## cubic TaRuAgAl (space group F-43m, cubic)
SCAN results
electronic density of states near the Fermi level (within about 0.2 eV): 0.875 states/eV per atom
mean Fermi velocity ⟨vF⟩: 2.720 10⁵ m/s

## trigonal ZrTaNb (space group P3m1, trigonal), ε_biax = -2.4% in the (0001) plane
r2SCAN meta-GGA results
electronic density of states near the Fermi level (within about 0.2 eV): 1.232 states/eV per atom
mean Fermi velocity ⟨vF⟩: 3.090 10⁵ m/s
strain energy Es: 16.12 meV/atom
⟨σ∥⟩ (tension positive): -5.425 GPa

## hexagonal Sc3RuCoGa4 (space group P-6, hexagonal)
MS0 results
electronic density of states near the Fermi level (within about 0.2 eV): 0.543 states/eV per atom

## Cr2GaC MAX phase (space group P6_3/mmc, hexagonal), ε_biax = -2% in the (0001) plane
optPBE-vdW results
electronic density of states near the Fermi level (within about 0.2 eV): 0.819 states/eV per atom
strain energy Es: 8.628 meV/atom
⟨σ∥⟩ (tension positive): -6.501 GPa